rhombohedral ordered Cs0.8K0.2H in R-3m, No. 166 by GGA-PBEsol → formation energy per atom -0.19 eV per atom
orthorhombic Zr2O in Pnnm, No. 58 by r²SCAN → formation energy per atom -1.97 eV per atom
cubic WNi3 in Pm-3n, No. 223 by r²SCAN → formation energy per atom -0.02 eV per atom
tetragonal SrCa2Au3 in P4/mmm, No. 123 by MACE-MPA-0 (machine-learned potential) → formation energy per atom -0.77 eV per atom
rhombohedral Cs2SnHgBr6 in R-3, No. 148 by GGA-PBEsol → formation energy per atom -1.26 eV per atom
Mg2Pb3Se3Te2 in Imm2 by DFT-LDA (remark: doubtful: it includes the strain energy of another functional's geometry) → formation energy per atom -0.64 eV per atom
Pd4Pt4In in I4/mmm by N12 → formation energy per atom -0.23 eV per atom
monoclinic Bi3SbS2Se2Te2 in Pm, No. 6 by r2SCAN-L (remark: doubtful: it includes the strain energy of another functional's geometry) → formation energy per atom -0.32 eV per atom
orthorhombic ordered CdS0.25Se0.75 in Amm2, No. 38 by HSE → formation energy per atom -0.75 eV per atom
tetragonal Ru5Ni2Al7 in P4/mmm, No. 123 by GGA-PBEsol → formation energy per atom -0.66 eV per atom
rhombohedral MnPdTe2 in R3m, No. 160, sheet, 1 layer thick by HSE (remark: doubtful: it includes the strain energy of another functional's geometry) → formation energy per atom -0.42 eV per atom
tetragonal Rh4NiIn5 in P4/mmm, No. 123 by r2SCAN+rVV10 → formation energy per atom -0.45 eV per atom
trigonal Pd2Cd5In in P3m1, No. 156 by N12 → formation energy per atom -0.24 eV per atom
cubic ordered Cs0.75Rb0.25PbBr3 in Im-3m, No. 229 by r²SCAN → formation energy per atom -1.58 eV per atom
monoclinic Li2CuSbS4 in Pc, No. 7 by r²SCAN (remark: doubtful: it includes the strain energy of another functional's geometry) → formation energy per atom -0.78 eV per atom
Ce2SO3 in Pn-3m by GGA-PBEsol → formation energy per atom -2.70 eV per atom
tetragonal CeRu4Sn6 in I-42m, No. 121 by SevenNet-l3i5 (machine-learned potential) → formation energy per atom -0.35 eV per atom
monoclinic ordered Cs3PSe2.5S0.5 in Cm, No. 8 by HSE → formation energy per atom -0.98 eV per atom
tetragonal Y4Sb3Bi in I4/mmm, No. 139 by HSE (remark: doubtful: it includes the strain energy of another functional's geometry) → formation energy per atom -1.34 eV per atom
K2InTiCl6 in R-3 by DFT-LDA (remark: doubtful: it includes the strain energy of another functional's geometry) → formation energy per atom -1.73 eV per atom
hexagonal AuIn in P6_3/mmc, No. 194 by GGA-PBEsol → formation energy per atom -0.22 eV per atom [experiment: AuIn (phase not stated): formation enthalpy -10.8 kcal/mol (298.15 K)]
cubic MgRhCoSi in F-43m, No. 216 by DFT-LDA (remark: doubtful: it includes the strain energy of another functional's geometry) → formation energy per atom -0.57 eV per atom
monoclinic Ge8Sn4SeSTe10 in Cm, No. 8 by MACE-MPA-0 (machine-learned potential) → formation energy per atom -0.19 eV per atom
orthorhombic Hf2Ag5Au3 in Amm2, No. 38 by GGA-PBEsol (remark: doubtful: it relaxed to a cell whose proportions differ from the given one's by over 8%) → formation energy per atom -0.14 eV per atom